Simulation summary

DFT-r2SCAN run on amorphous oxide with a metal composition of In:Ga:Zn = 1:1:4, Ga atom (bonded to 4 O at 1.82 to 1.92 Å), quenched structure 3, no defects (remark: such values missed their lab check; a learned potential made the glass) finished: nuclear quadrupole coupling constant C_Q of ⁷¹Ga = -16.4 MHz, EFG tensor asymmetry = 0.67
HSE06 on r2SCAN geometries run on amorphous In-Ga-Zn oxide (In:Ga:Zn = 3:1:2), Ga atom (bonded to 4 O at 1.81 to 1.90 Å), defect-free, quenched sample 5 (remark: such values missed their lab check; a learned potential made the glass) finished: nuclear quadrupole coupling constant C_Q of ⁷¹Ga = -13.4 MHz
DFT-r2SCAN run on amorphous InGaZnO4, Ga atom (bonded to 5 O at 1.87 to 1.99 Å), defect-free, quenched sample 2 (remark: such values missed their lab check; a learned potential made the glass) finished: nuclear quadrupole coupling constant C_Q of ⁷¹Ga = 10.5 MHz, EFG tensor asymmetry = 0.75
LAK on r2SCAN geometries run on indium gallium oxide (amorphous, 1 In per 1 Ga), Ga atom (bonded to 4 O; 3.83 Å from the defect) at an O vacancy holding one H (charge -1; as H on metal; the missing O was bonded to 4 In; nearest metals In at 2.1 Å, In at 2.3 Å, In at 2.3 Å, In at 2.6 Å and Ga at 3.1 Å) (remark: such values missed their lab check; a learned potential made the glass; it may ionize in a larger cell; metals trap two of the electrons, and in HSE06 such forms are almost never as stable as charge +1) finished: nuclear quadrupole coupling constant C_Q of ⁷¹Ga = -12.8 MHz
LAK on r2SCAN geometries run on amorphous oxide with a metal composition of In:Ga:Zn = 1:3:2, Ga atom (bonded to 5 O at 1.85 to 2.07 Å), quenched structure 1, no defects (remark: such values missed their lab check; a learned potential made the glass) finished: nuclear quadrupole coupling constant C_Q of ⁷¹Ga = 12.0 MHz
DFT-r2SCAN run on amorphous oxide with a metal composition of In:Ga:Zn = 2:1:3, Ga atom (bonded to 4 O at 1.85 to 1.86 Å), quenched structure 1, no defects (remark: such values missed their lab check; a learned potential made the glass) finished: nuclear quadrupole coupling constant C_Q of ⁷¹Ga = -5.2 MHz, EFG tensor asymmetry = 0.77
HSE06 on r2SCAN geometries run on amorphous Ga2O3, Ga atom (bonded to 5 O; 3.47 Å from the defect) at an O vacancy holding one H (charge +1; as H on metal; the missing O was bonded to 4 Ga; nearest metals Ga at 1.8 Å, Ga at 2.1 Å, Ga at 2.2 Å, Ga at 2.3 Å and Ga at 3.4 Å) (remark: such values missed their lab check; a learned potential made the glass) finished: nuclear quadrupole coupling constant C_Q of ⁷¹Ga = 10.1 MHz
DFT-r2SCAN run on amorphous In-Ga-Zn oxide (In:Ga:Zn = 1:2:1), Ga atom (neighbours O at 1.81, 1.84 and 1.85 Å; H at 1.74 Å; nearest metal In at 3.04 Å; 1.74 Å from the defect) at an O vacancy holding one H (charge +1; as H on metal; the missing O was bonded to 1 In and 2 Ga; nearest metals Ga at 1.9 Å, In at 2.0 Å, Ga at 2.9 Å, In at 3.1 Å and Zn at 3.3 Å) (remark: such values missed their lab check; a learned potential made the glass; includes a lasting rearrangement of the glass) finished: nuclear quadrupole coupling constant C_Q of ⁷¹Ga = 28.7 MHz, EFG tensor asymmetry = 0.52
DFT-r2SCAN run on amorphous oxide with a metal composition of In:Ga:Zn = 1:4:1, Ga atom (bonded to 4 O; 3.83 Å from the defect) at interstitial H (charge +1; as a hydroxyl; nearest metals Ga at 2.5 Å, Ga at 2.5 Å, Ga at 2.7 Å, Ga at 2.7 Å and Ga at 2.8 Å) (remark: such values missed their lab check; a learned potential made the glass) finished: nuclear quadrupole coupling constant C_Q of ⁷¹Ga = 8.5 MHz, EFG tensor asymmetry = 0.48
DFT-r2SCAN run on amorphous oxide with a metal composition of In:Ga:Zn = 1:3:6, Ga atom (bonded to 4 O at 1.83 to 1.88 Å), quenched structure 1, no defects (remark: such values missed their lab check; a learned potential made the glass) finished: nuclear quadrupole coupling constant C_Q of ⁷¹Ga = 18.7 MHz, EFG tensor asymmetry = 0.35
DFT-r2SCAN run on amorphous oxide with a metal composition of In:Ga:Zn = 3:1:1, Ga atom (bonded to 4 O; 3.53 Å from the defect) at an O vacancy holding one H (charge -1; as H on metal; the missing O was bonded to 3 In; nearest metals In at 1.8 Å, In at 1.9 Å, In at 2.1 Å, Ga at 3.5 Å and In at 3.7 Å) (remark: such values missed their lab check; a learned potential made the glass; it may ionize in a larger cell; metals trap two of the electrons, and in HSE06 such forms are almost never as stable as charge +1) finished: nuclear quadrupole coupling constant C_Q of ⁷¹Ga = -21.9 MHz, EFG tensor asymmetry = 0.36
HSE06 on r2SCAN geometries run on gallium zinc oxide (amorphous, 2 Ga per 1 Zn), Ga atom (bonded to 4 O; 3.42 Å from the defect) at interstitial H (charge +1; as a hydroxyl; nearest metals Ga at 2.2 Å, Ga at 2.3 Å, Ga at 2.6 Å, Ga at 2.8 Å and Ga at 3.4 Å) (remark: such values missed their lab check; a learned potential made the glass) finished: nuclear quadrupole coupling constant C_Q of ⁷¹Ga = 16.0 MHz
LAK on r2SCAN geometries run on gallium zinc oxide (amorphous, 5 Ga per 1 Zn), Ga atom (bonded to 5 O; 3.82 Å from the defect) at interstitial H (charge -1; as a hydroxyl; nearest metals Ga at 2.4 Å, Ga at 2.4 Å, Zn at 2.9 Å, Ga at 2.9 Å and Ga at 3.3 Å) (remark: such values missed their lab check; a learned potential made the glass; metals trap two of the electrons, and in HSE06 such forms are almost never as stable as charge +1) finished: nuclear quadrupole coupling constant C_Q of ⁷¹Ga = 10.3 MHz
HSE06 on r2SCAN geometries run on amorphous oxide with a metal composition of In:Ga:Zn = 2:2:1, Ga atom (bonded to 4 O at 1.85 to 1.90 Å) (the lower in coupling of 2 such), quenched structure 7, no defects (remark: such values missed their lab check; a learned potential made the glass) finished: nuclear quadrupole coupling constant C_Q of ⁷¹Ga = 11.3 MHz
LAK on r2SCAN geometries run on indium gallium oxide (amorphous, 2 In per 1 Ga), Ga atom (bonded to 4 O; 3.44 Å from the defect) at an O vacancy holding one H (charge -1; as H on metal; the missing O was bonded to 2 In and 1 Ga; nearest metals In at 1.4 Å, In at 1.9 Å, Ga at 2.2 Å, In at 3.4 Å and In at 3.4 Å) (remark: such values missed their lab check; a learned potential made the glass; metals trap two of the electrons, and in HSE06 such forms are almost never as stable as charge +1) finished: nuclear quadrupole coupling constant C_Q of ⁷¹Ga = -14.0 MHz
DFT-r2SCAN run on amorphous In-Ga-Zn oxide (In:Ga:Zn = 2:3:1), Ga atom (neighbours O at 1.81 and 1.89 Å; H at 1.58 and 1.62 Å; nearest metal Ga at 3.03 Å; 1.58 Å from the defect) at an O vacancy holding two H (charge 0; as two H on metals; the missing O was bonded to 2 In, 1 Ga and 1 Zn; nearest metals In at 1.8 Å, Ga at 2.1 Å, Zn at 2.4 Å, In at 2.4 Å and In at 3.4 Å) (remark: such values missed their lab check; a learned potential made the glass) finished: nuclear quadrupole coupling constant C_Q of ⁷¹Ga = 16.3 MHz, EFG tensor asymmetry = 0.36